First-principles data

At the HSE06+SOC level, electrons in Ag2Te2O7 [Imma] shows a maximum PF/τ at 300 K of 3.1 ×10¹⁰ W/(m K² s), a maximum PF/τ at 600 K of 8.7 ×10¹⁰ W/(m K² s) and a maximum PF/τ at 900 K of 15 ×10¹⁰ W/(m K² s).
At the HSE06+SOC level, p-type carriers in calcium triphosphide [P-1, #2] shows a peak thermoelectric power factor per relaxation time at 300 K for a thermopower magnitude of 100 μV/K or more of 5.1 ×10¹⁰ W/(m K² s).
At the HSE06+SOC level, electrons in Sr5Sn2P6 [Pbam] shows a maximum PF/τ at 300 K of 4.1 ×10¹⁰ W/(m K² s), a maximum PF/τ at 600 K of 13 ×10¹⁰ W/(m K² s) and a maximum PF/τ at 900 K of 24 ×10¹⁰ W/(m K² s).
According to r2SCAN+SOC, p-type carriers in Fe2P-type GePt2 (remark: The undoped crystal's own electrons and holes change the coefficient by 10 μV/K or more up to 10²¹ per cm³ at 300 K, up to 10²¹ at 600 K and up to 10²¹ at 900 K, and the second set's often at heavier doping and lower temperature too. Those values hang on the overlap, and on giving electrons and holes the same relaxation time. HSE06 gives these bands no gap) has a maximum PF/τ at 300 K of 0.28 ×10¹⁰ W/(m K² s), a maximum PF/τ at 600 K of 1.1 ×10¹⁰ W/(m K² s) and a maximum PF/τ at 900 K of 2.2 ×10¹⁰ W/(m K² s).
At the r2SCAN+SOC level, n-type carriers in AlGeTe3 [P-31m, #162] (remark: The undoped crystal's own electrons and holes change the coefficient by 10 μV/K or more up to 10¹⁸ per cm³ at 900 K, and the second set's often at heavier doping and lower temperature too. Those values hang on the gap, and on giving electrons and holes the same relaxation time. r2SCAN usually makes a gap too narrow. HSE06 gives these bands a gap of 1.39 eV) shows a maximum PF/τ at 300 K of 24 ×10¹⁰ W/(m K² s), a maximum PF/τ at 600 K of 57 ×10¹⁰ W/(m K² s) and a maximum PF/τ at 900 K of 84 ×10¹⁰ W/(m K² s).
According to HSE06+SOC, p-type carriers in As2BaO6 [P-31m, #162] has a maximum PF/τ at 300 K of 25 ×10¹⁰ W/(m K² s), a maximum PF/τ at 600 K of 30 ×10¹⁰ W/(m K² s) and a maximum PF/τ at 900 K of 30 ×10¹⁰ W/(m K² s).
At the HSE06+SOC level, electrons in HgBr2 [P-3m1] shows a peak thermoelectric power factor per relaxation time at 900 K for a thermopower magnitude of 100 μV/K or more of 11 ×10¹⁰ W/(m K² s).
According to r2SCAN+SOC, electrons in Cu2InAlS4 [I-4] has a maximum PF/τ at 300 K of 1.8 ×10¹⁰ W/(m K² s), a maximum PF/τ at 600 K of 4.8 ×10¹⁰ W/(m K² s) and a maximum PF/τ at 900 K of 8.5 ×10¹⁰ W/(m K² s).